Simulation summary

| Formula | Symmetry | Case | Functional | Remark | Result | experimental value |
|---|---|---|---|---|---|---|
| rhombohedral AlScN2 | R-3m, #166 | - | r²SCAN+rVV10 | - | harmonic mean of the directional hole effective masses 0.473 m₀ | - |
| trigonal Zn2HgSe2Te | P3m1, #156 | - | mBJ | - | harmonic mean of the directional hole effective masses 0.281 m₀ | - |
| rhombohedral Mg2PI | R-3m, #166 | - | DFT-LDA | - | harmonic mean of the directional hole effective masses 0.367 m₀; arithmetic mean of the Voigt and Reuss shear moduli 28.71 GPa; Hill Young's modulus EH 72.58 GPa; C11 115.2 GPa; C12 30.55 GPa | - |
| cubic Li2O | Fm-3m, #225 | ε_biax = +1% in the (001) plane | DFT (PBE) | - | harmonic mean of the directional hole effective masses 1.317 m₀; E_strain 1.079 meV atom⁻¹; mean in-plane stress σ∥ (positive = tensile) 2.001 GPa | - |
| Li8TeO3 | Pm-3m | - | DFT (PBE) | doubtful | harmonic mean of the directional hole effective masses 1.087 m₀ | - |
| zincblende CdS | F-43m, #216 | ε_biax = +1.2% in the (001) plane | PBEsol+D3 | - | harmonic mean of the directional hole effective masses 0.300 m₀; E_strain 1.034 meV atom⁻¹; mean in-plane stress σ∥ (positive = tensile) 0.552 GPa | unstrained CdS (P63mc): hole mass = 0.8 m_e (300 K) |
| wurtzite CdTe | - | - | r2SCAN meta-GGA | - | harmonic mean of the directional hole effective masses 0.251 m₀ | CdTe (zincblende, F-43m): hole mass = 0.66 m_e (77 K) |
| tetragonal ZnBeS2 | P-4m2, #115 | - | DFT (PBEsol) | - | harmonic mean of the directional hole effective masses 0.433 m₀; arithmetic mean of the Voigt and Reuss shear moduli 46.48 GPa; Hill Young's modulus EH 118.4 GPa; C11 156.3 GPa; C12 35.41 GPa | - |
| B1 ZnO | - | at a pressure of 6 GPa | DFT-LDA | - | harmonic mean of the directional hole effective masses 0.724 m₀ | ZnO (wurtzite, P63mc) at ambient pressure: hole mass = 0.59 m_e |
| orthorhombic InI | Cmcm, #63 | - | GLLB-SC | - | harmonic mean of the directional hole effective masses 0.206 m₀ | - |
| tetragonal In2ScYN4 | P4mm, #99 | - | SCAN | - | harmonic mean of the directional hole effective masses 0.733 m₀ | - |
| zinc-blende InP | F-43m | +2% biaxial strain in the (111) plane, other dimensions held | DFT-LDA | doubtful: the gap is so narrow that the bands may be inverted | harmonic mean of the directional hole effective masses 0.063 m₀ | unstrained InP (F-43m): hole mass = 0.6 m_e (298 K, density-of-states) |